First-principles data

Compound; System; Method; Remark; ETS − E(separated reactants) [eV]
chlorinated monoclinic HfO2(-111), with 2.3 terminal Cl and 6.9 bridging Cl per nm²; reaction Mo(PhEt)2 → Mo(PhEt)* + PhEt (Mo(PhEt)2 = bis(ethylbenzene)molybdenum), 1.31 nm² cell; HSE06-D3(BJ)//r²SCAN+rVV10; "r2SCAN+rVV10 missed its lab check on barriers; a lower path may exist; a spin crossing wasn't calculated; includes the strain of a crowded layer; the saddle may be that of another motion"; 0.58